Calculations on the reaction Al(CH3CH(CH2)CH3)(Cp)* → Al(CH3CH(CH2)CH3)* + (Cp)* on Al-terminated NiAl(100) with r2SCAN+rVV10//rev-vdW-DF2 (remark: this method puts whole depositions too far uphill; an adsorbate's ring lies on the surface, and has nearly left its metal) yield a ΔE_rxn (species adsorbed separately) of -1.16 eV.

Calculations on the reaction Cu(hfac)(cod)* → Cu(cod)* + hfac* on Al-terminated θ-CuAl2(001) precovered with 1.6 CH3CH(CH2)CH3 per nm² (1.83 nm² cell, cod: 1,5-cyclooctadiene, hfac: hexafluoroacetylacetonate) with RPBE//rev-vdW-DF2 (remark: the surface itself rearranges; an adsorbed state may be short-lived; it may split as it lands; the layer has a lower arrangement that the search missed; the layer rearranges into a lower form than its reference; no saddle was found on the path; the top lies below the separated reactants or products) yield a maximum energy along the proposed reaction path, relative to the adsorbed reactant of -0.01 eV.

With HSE06-D3(BJ)//r2SCAN+rVV10 with a CCSD(T) cluster correction, we obtain for the reaction SnH3* + H* → SnH2* + H2(g) (elimination from an adsorbed fragment; the group's H leaves with the other site's H) at neighbouring atoms of two dimers in one row (Ge-SnH3 and Ge-H) on H-terminated Ge(001)-(2×1) except at the reaction site (2.56 nm² slab cell) (remark: not checked against measurements) an energy change of reaction, final state = separated products of 0.54 eV, a reaction energy with products still adsorbed of 0.46 eV and a desorption energy E_des (gaseous product) of 0.08 eV.

Calculations on MoOCl4* → MoCl4* + O* on I-precovered, Si-terminated tetragonal MoSi2(112) (5.6 I/nm²) (simulation cell of 1.24 nm² in the surface plane) with harmonic transition-state theory on RPBE//rev-vdW-DF2 (remark: the surface itself rearranges; the layer rearranges into a higher form than its reference, and a lower one may exist; the barrier may be too high, as the path starts above the reactants' lowest state; the search may have missed a lower arrangement of the layer; may be too fast, as any rise to the separated fragments isn't counted; the reactant is unbound in this method, so this means little) yield a log10 of the rate constant of the forward reaction in s⁻¹ at 200 °C of -12.5, a log10 of the rate constant of the forward reaction in s⁻¹ at 300 °C of -8.2 and a log10 of the rate constant of the forward reaction in s⁻¹ at 400 °C of -5.2.

With HSE06-D3(BJ)//r2SCAN+rVV10, we obtain for the reaction Ga* + 3 F* + 3 HI(g) → GaI3(g) + 3 HF(g) at the added Ga atom (originally bonded to 6 F) on (01-12) surface of GaF3 with one extra GaF3 unit (lateral cell area of 2.01 nm²) (remark: r2SCAN+rVV10 missed its lab check on which materials etch) an overall energy of reaction per atom etched of 0.43 eV.

Calculations on zincblende GaN with 16.7% Sb cation substitution (stress-free, Ga40Sb8N48 SQS supercell, one configuration) with r2SCAN+rVV10 yield a mean q_B(Ga) of 1.64 e, a mean q_B(Sb) of 1.52 e and a mean q_B(N) of -1.62 e.

Calculations on the reaction Co(iPr-dad)2* → Co(iPr-dad)* + iPr-dad* on Co/Si-terminated CoSi(100) precovered with 20.5 Co per nm² (1.56 nm² cell, iPr-dad: 1,4-diisopropyl-1,4-diazabutadiene) with harmonic transition-state theory on RPBE//rev-vdW-DF2 (remark: the barrier may be far too high, as the path may not begin at the reactant's lowest pose; the surface itself rearranges; may include the slab's own magnetism; DFT didn't follow the whole path; may be too fast, as any rise to the separated fragments isn't counted) yield a base-10 logarithm of the reactive sticking coefficient at 300 °C of -27.5.

Calculations on boron diffusing interstitially in trigonal Ni2Al3 (P-3m1) (resting configuration: B substituting for Ni, displaced Ni atom pushed off its site, maximum-diffusivity direction within the (001) plane, P_B2H6 = P_H2 = 1 bar, dilute solution assumed, no compound formed) with r2SCAN + harmonic transition-state theory (remark: not checked against measurements; the lowest interstitial has a host atom off its site, which may take a high barrier to reach; in the undisturbed crystal it would dissolve less, bind to vacancies more strongly and perhaps move faster; reaching this path from the most stable site may cost more) yield a base-10 logarithm of the permeability in atoms per meter per second at 100 °C of -5.8 and a base-10 logarithm of the permeability in atoms per meter per second at 400 °C of 9.3.

Calculations on O interstitial defect in amorphous InGaZnO4, cooling rate = 3 K/ps (at a site where it rests at charge 0 as a peroxide ion, with O bonded to In at 2.19 Å, In at 2.22 Å, Zn at 2.26 Å, and O bonded to Ga at 2.10 Å, Zn at 2.11 Å) with HISS (remark: a learned potential made the glass; not checked against measurements, and a related check on crystals missed; a single hole may be bound too weakly; one site in one model) yield an effective electron–electron correlation energy U of -0.52 eV.

Calculations on an S atom (bonded to 4 Mo of the surface) of adsorbed atomic S on adsorbate-free Mo (110) facet (θ = 0.89 nm⁻²) with r2SCAN ΔSCF on r2SCAN+rVV10 geometries (remark: not checked against measurements) yield an E_B(S 2p3/2) + Φ(adsorbate-free surface) − E_B(S 2p3/2 of S bonded to 2 H in gas-phase H2S) of -3.96 eV, an initial-state S 2p3/2 binding energy shift (vs. S bound to 2 H in gaseous H2S, work function of the adsorbate-free surface added) of 0.50 eV and a final-state (FS) term of the S 2p3/2 CLS (ref. S bound to 2 H in H2S gas, adsorbate-free surface WF added) of -4.46 eV.

Calculations on GaSb (F-43m) with Si on 3.12% of the Ga sites (5.5×10²⁰ cm⁻³) (periodic array of neutral dopants, at the undoped r2SCAN+rVV10 lattice, no spin-orbit coupling) with TASK on r2SCAN geometries (remark: not checked against measurements) yield an energy separation of the L valley from the lowest conduction band minimum in the undoped crystal of 0.225 eV, a dopant-induced change in the L-valley offset from the conduction band edge of -0.010 eV, a height of the valley at 0.81 of the Γ-to-X distance above the bottom of the conduction band in the pure host of 0.684 eV and a doping-induced change in the Δ-valley energy (k = 0.81 ΓX) relative to the conduction band edge of 0.005 eV.

Calculations on SiH3N(CH3)2 adsorbed on a silicon-terminated NbSi2(10-12) slab precovered with 16.3 fluorine atoms per nm² (simulation cell of 1.53 nm² in the surface plane) with RPBE//rev-vdW-DF2 (remark: the same calculation in rev-vdW-DF2 missed its lab check on clean surfaces; the surface itself rearranges; it may split as it lands; an adsorbed state may be short-lived; the layer has a lower arrangement that the search missed; may include a further rebuilding of the surface; it binds differently on the clean surface) yield a change in adsorption energy relative to the clean surface (positive = weaker binding) of 0.63 eV.

With r²SCAN, we obtain for an O atom (bonded to 3 Ga; 3.16 Å from the defect) at interstitial H (charge +1; as a hydroxyl; nearest metals Ga at 2.5 Å, Ga at 2.5 Å, Ga at 2.6 Å, Ga at 2.8 Å and Ga at 2.8 Å) in Ga2O3 in the amorphous phase (remark: such values missed their lab check; a learned potential made the glass) a ¹⁷O QCC (C_Q) of 4.94 MHz and an asymmetry parameter η of the electric field gradient tensor of 0.59.

With PBE0-D3(BJ)//ωB97X-D3(BJ), we obtain for the gas-phase dissociative electron attachment e⁻ + Ti(CH2Ph)Cl3 → TiCl3 + CH2Ph⁻ (remark: not checked against measurements) a thermodynamic threshold energy at 0 K of 0.97 eV.

With PBEsol, we obtain for the band of the antisymmetric deformation of CH3 bonded to N (12 modes per cell) at the reacting site after the step O-SiMe3* + Sn(NMe2)4 → O-Sn(NMe2)3* + SiMe3(NMe2) (earlier: SiMe3(NMe2) binds at O-H and loses NMe2 as HNMe2) on α-cristobalite SiO2(101) with a single-silanol density of 4.9 nm⁻² (lateral cell size 1.6 nm²) (remark: not checked against measurements; the product may have lower forms; rough, from few k-points) an integrated IR absorption intensity per cell, summed over both in-plane polarisations of 110 km/mol.

Calculations on the reaction 1/2 S2(g) → S(surface) on S/Au(100) with 3.0 S atoms nm⁻² adsorbed on the originally clean surface (lateral cell area of 1.34 nm²) with RPBE//r2SCAN+rVV10 (remark: r2SCAN+rVV10 missed its lab check) yield a mean reaction energy between zero coverage and this coverage of -0.85 eV and a mean reaction energy between 0.7 nm⁻² and this coverage of -0.88 eV.